When Cl migration by the vacancy mechanism in Al2O3 (corundum, on O's site, paired with a vacancy of O, charge +1) is calculated with HSE06 hybrid DFT (remark: At the highest saddle the closed shell isn't the lowest electronic state; this method missed its lab check), the diffusion barrier in the (0 0 1) plane is 5.05 eV. We ran r2SCAN meta-GGA on the (10-14) surface of Li16Ta2ON8 (R-3) (ending in Li2N over Li) and found that its calculated Eg,surf is 2.06 eV. We ran r2SCAN meta-GGA on the (010) surface of HfBe (Cmcm) (ending in Hf over Be) and found that its specific surface energy is 1.78 J m-2. We ran r2SCAN+rVV10 with HSE06 band edges on a phosphorus vacancy defect (Vac(P)) in orthorhombic SiP (Cmc2₁) (4a (0, 0.11, 0.35)) and found that its luminescence band width at 300 K for capture of an electron by the defect with charge 0 is 0.25 eV. When a defect pair of a gallium vacancy defect and a silicon atom occupying a gallium lattice site (Vac(Ga)–Si(Ga)) in CuAu-I ordered In₀.₅Ga₀.₅As (P4̄m2) (ordered mixed crystal) is calculated with HSE06 hybrid DFT (remark: Si_Ga–v_Ga can rearrange into a lower defect; shallow levels aren't counted), the most positive stable charge state is -1 e. When a defect pair of an aluminum vacancy defect and a hafnium atom occupying an aluminum lattice site (Vac(Al)–Hf(Al)) in wurtzite AlN is calculated with HSE06 hybrid DFT, the (-/2-) double acceptor level above the valence band is 2.43 eV and the (-/2-) double acceptor level below the conduction band is 3.17 eV. When the (110) surface plane of Ca2 Ge1 Ir2 (C2/c) (Ca-terminated, with Ir beneath) is calculated with r2SCAN meta-GGA, the outward displacement of the outermost Ca atoms relative to the slab centre is -0.19 Å. When the (001) surface plane of Ga2 Se5 (C2/m) (terminated by a half-occupied layer of Se, with Se and GaSe beneath, from the bulk band edges) is calculated with r2SCAN+rVV10, the ionization potential (IP) is 5.65 eV. We ran r2SCAN meta-GGA on the (001) surface plane of Al1 B1 Li2 O4 (P2₁/c) (O-terminated, with B beneath, from the bulk band edges) and found that its ionization potential (IP) is 6.69 eV. We ran r2SCAN meta-GGA on a dilute Ba solute in ThCr2Si2-type SmIr₂Si₂ (remark: it replaces Sm) and found that its dissolution energy at saturation is 1.32 eV and its change in volume on solute incorporation is 8.9 Å³ per solute atom. When an aluminum atom occupying a beryllium lattice site (Al(Be)) in alpha-BeCl₂ (Ibam) (in the growth limit that most favours this defect) is calculated with r2SCAN+rVV10 with HSE06 band edges, the formation energy in the +1 charge state with the Fermi level at the valence band maximum is -2.67 eV, the formation energy in the 0 charge state with the Fermi level at the valence band maximum is 2.18 eV, the formation energy in the -1 charge state with the Fermi level at the valence band maximum is 7.86 eV, the formation energy in the -2 charge state with the Fermi level at the valence band maximum is 14.68 eV and the formation energy in the -3 charge state with the Fermi level at the valence band maximum is 23.13 eV. We ran r2SCAN meta-GGA on the (110) surface plane of B2 Rh5 Sc2 Zn1 (P4/mbm) (terminated by 2 Zn, with ScRh₂ beneath and, on the other side, ScRh₂-terminated, with B beneath) and found that its surface energy γ̄ (mean of top and bottom surfaces) is 2.14 J m-2 and its directionally averaged mean tensile surface stress f is 1.9 N/m.